Q: What does hybrid DFT (HSE06) give for the (11-20) surface of BaAuSn [P-6m2] (4.9 Å film) (remark: doubtful: it includes the strain energy of another functional's geometry)?
A: The surface energy is 0.60 J/m2.

Q: What does N12 give for the orthorhombic NbCoAl (100) surface [No. 62] (12.1 Å film) (remark: doubtful: it includes the strain energy of another functional's geometry)?
A: The surface energy is 2.62 J/m2.